{"compound": "TaTiAl6", "space_group": "Cmmm", "method": "r²SCAN+rVV10", "electronic density of states near the Fermi level (within about 0.4 eV) [states/eV per atom]": 0.287}
{"compound": "aluminum", "space_group": "R-3m", "method": "PBEsol", "electronic density of states near the Fermi level (within about 0.4 eV) [states/eV per atom]": 0.250}
{"compound": "Pt2TeS", "space_group": "Fmmm", "method": "LDA", "remark": "doubtful: it relaxed to a cell whose proportions differ from the given one's by over 8%", "electronic density of states near the Fermi level (within about 0.4 eV) [states/eV per atom]": 0.419, "energy relative to the composition-weighted average of PtS and PtTe in their P42/mmc forms [meV atom⁻¹]": 114.7}
{"compound": "Li5Mg3", "space_group": "Cmmm", "method": "LAK", "electronic density of states near the Fermi level (within about 0.4 eV) [states/eV per atom]": 0.415}
{"compound": "LaScP2", "space_group": "P4/mmm", "method": "r2SCAN", "electronic density of states near the Fermi level (within about 0.4 eV) [states/eV per atom]": 0.127, "energy relative to the composition-weighted average of LaP and ScP in their Fm-3m forms [meV atom⁻¹]": 197.4}
{"compound": "γ-molybdenum monocarbide", "method": "r2SCAN", "electronic density of states near the Fermi level (within about 0.4 eV) [states/eV per atom]": 0.208, "orientationally averaged unscreened plasma frequency [eV]": 4.164, "basal-plane Drude plasma energy ħω_p [eV]": 4.339, "c-axis unscreened plasma energy [eV]": 3.789, "orientation-averaged ρλ product [10⁻¹⁶ Ω m²]": 17.29, "basal-plane ρλ [10⁻¹⁶ Ω m²]": 16.16}
{"compound": "ZrTiN2", "space_group": "P4/mmm", "method": "PBEsol", "electronic density of states near the Fermi level (within about 0.4 eV) [states/eV per atom]": 0.407, "Hill-averaged shear modulus G_H [GPa]": 172.7, "E_VRH [GPa]": 428.9, "largest normal-mode wavenumber at the simulation cell's Brillouin-zone center [cm^-1]": 580.6, "energy relative to the composition-weighted average of TiN and ZrN in their Fm-3m forms [meV atom⁻¹]": 82.47, "Hill-averaged Poisson ratio": 0.242}
{"compound": "Sn4Sb3As", "space_group": "Pm-3m", "method": "PBE", "remark": "doubtful", "electronic density of states near the Fermi level (within about 0.4 eV) [states/eV per atom]": 0.479}
{"compound": "Sc4Cu3Au", "space_group": "Im-3m", "method": "rSCAN", "electronic density of states near the Fermi level (within about 0.4 eV) [states/eV per atom]": 0.712}
{"compound": "TaNbC", "space_group": "P3m1", "system": "1 + 1 superlattice", "method": "PBEsol", "electronic density of states near the Fermi level (within about 0.4 eV) [states/eV per atom]": 0.389, "Hill-averaged shear modulus G_H [GPa]": 125.5, "E_VRH [GPa]": 323.2, "largest normal-mode wavenumber at the simulation cell's Brillouin-zone center [cm^-1]": 650.1, "orientationally averaged unscreened plasma frequency [eV]": 3.043, "basal-plane Drude plasma energy ħω_p [eV]": 2.978}
{"compound": "Ir3Rh", "space_group": "Pm-3m", "method": "r2SCAN", "electronic density of states near the Fermi level (within about 0.4 eV) [states/eV per atom]": 1.038, "mixing enthalpy (reference states: Ir and Rh, both in space group Fm-3m) [meV atom⁻¹]": -12.79}
{"compound": "B1 tantalum monocarbide", "method": "PBE", "electronic density of states near the Fermi level (within about 0.4 eV) [states/eV per atom]": 0.311}
{"compound": "LuTiRu2", "space_group": "Fm-3m", "method": "vdW-DF", "electronic density of states near the Fermi level (within about 0.4 eV) [states/eV per atom]": 0.526}
{"compound": "vanadium", "space_group": "Im-3m", "method": "PBEsol", "electronic density of states near the Fermi level (within about 0.4 eV) [states/eV per atom]": 1.559}
{"compound": "Pd3Rh", "space_group": "Pm-3m", "method": "PBEsol", "electronic density of states near the Fermi level (within about 0.4 eV) [states/eV per atom]": 1.679, "Hill-averaged shear modulus G_H [GPa]": 78.94, "E_VRH [GPa]": 212.3, "largest normal-mode wavenumber at the simulation cell's Brillouin-zone center [cm^-1]": 233.9, "mixing enthalpy (reference states: Pd and Rh, both in space group Fm-3m) [meV atom⁻¹]": 78.86, "Hill-averaged Poisson ratio": 0.344}
{"compound": "MgPb3S4", "space_group": "Pm-3m", "method": "PW91", "electronic density of states near the Fermi level (within about 0.4 eV) [states/eV per atom]": 0.030}